Computed values

Formula	Symmetry	Case	Functional	Remark	Result
monoclinic Ti4HfRuC2N4	C2	-	PBEsol	doubtful: it relaxed to a cell whose proportions differ from the given one's by over 8%	volume 9.9 A^3/atom
rock-salt GdSb	-	Pb atom occupying a Sb lattice site, 1/16 substitution	PBEsol	-	DOS within ~0.4 eV of E_F 0.419 states/eV per atom; spin polarisation in the vicinity of the Fermi level -34.98 %; largest atomic spin magnetic moment 6.944 μB